- AgGaGeS4 (space group I-4, No. 82): r2SCAN average Bader charge of Ag 0.45 e, average Bader charge of Ga 1.32 e, average Bader charge of Ge 1.43 e, average Bader charge of S -0.80 e